DFT results

Compound, Symmetry, Case, Functional, Remark, Result
CaAl2C2, P-3m1, -1.2% isotropic strain within the (0001) plane, DFT-PBEsol, -, E_strained − E_unstrained 4.336 meV/atom; mean in-plane stress σ∥ (positive = tensile) -4.455 GPa
WN2, P-6m2, +1.2% isotropic strain within the (10-10) plane, DFT-PBEsol, -, E_strained − E_unstrained 7.395 meV/atom; mean in-plane stress σ∥ (positive = tensile) 10.30 GPa
wurtzite MgSe, P6_3mc, -4.5% isotropic strain within the (10-10) plane, DFT (r2SCAN), -, E_strained − E_unstrained 23.55 meV/atom; mean in-plane stress σ∥ (positive = tensile) -3.149 GPa
InGa5Sb6, P3m1, -2% isotropic strain within the (10-10) plane, DFT (r2SCAN), -, E_strained − E_unstrained 8.554 meV/atom; mean in-plane stress σ∥ (positive = tensile) -2.308 GPa
zinc-blende InSb, F-43m, uniaxial strain ∥ [110]: +1%, DFT-PBEsol, -, E_strained − E_unstrained 0.552 meV/atom; uniaxial stress (tension positive) 0.533 GPa
AgCuHgSnS4, I-4, +1.5% isotropic strain within the (100) plane, vdW-DF2, -, E_strained − E_unstrained 1.379 meV/atom; mean in-plane stress σ∥ (positive = tensile) 0.604 GPa
Cd2Ge2AsP3, C2, uniaxial strain ∥ [100]: -2%, PET-OMat-S (machine-learned potential), -, E_strained − E_unstrained 2.142 meV/atom; uniaxial stress (tension positive) -1.409 GPa
scheelite-type CaMoO4, -, +0.5% isotropic strain within the (110) plane, vdW-DF-C09, -, E_strained − E_unstrained 0.277 meV/atom; mean in-plane stress σ∥ (positive = tensile) 0.706 GPa
KNaTl2I4, P2/m, uniaxial strain ∥ [100]: -3%, SevenNet-l3i5 (machine-learned potential), -, E_strained − E_unstrained 0.954 meV/atom; uniaxial stress (tension positive) -0.229 GPa
HfRuI6, P-31m, -0.75% isotropic strain within the (0001) plane, PET-MAD-S 1.6+D3(BJ) (machine-learned potential), -, E_strained − E_unstrained 0.404 meV/atom; mean in-plane stress σ∥ (positive = tensile) -0.258 GPa
CsAuF6, R-3m, +1% biaxial (0001) strain at constant perpendicular cell length, PET-MAD-S 1.6 (machine-learned potential), -, E_strained − E_unstrained 0.431 meV/atom; mean in-plane stress σ∥ (positive = tensile) 0.357 GPa
hexagonal diamond Si, -, -1.5% isotropic strain within the (0001) plane, EDIP (force field), -, E_strained − E_unstrained 6.331 meV/atom; mean in-plane stress σ∥ (positive = tensile) -3.433 GPa
CoPdNi4, Cmmm, +1.5% isotropic strain within the (001) plane, EAM (force field), -, E_strained − E_unstrained 2.547 meV/atom; mean in-plane stress σ∥ (positive = tensile) 2.209 GPa
CdZn5S4Se2, P3m1, sheared by +2.25% between the [11-20] and [1-100] axes, r2SCAN+D4, -, E_strained − E_unstrained 0.964 meV/atom; shear stress τ 0.647 GPa
Ga3N2As, P3m1, +2% isotropic strain within the (10-10) plane, hybrid DFT (HSE06), doubtful, E_strained − E_unstrained 9.316 meV/atom
Ca4TeSeF4, Cmmm, +2% biaxial strain in the (001) plane, PET-OMAD-S (machine-learned potential), -, E_strained − E_unstrained 3.731 meV/atom; mean in-plane stress σ∥ (positive = tensile) 1.604 GPa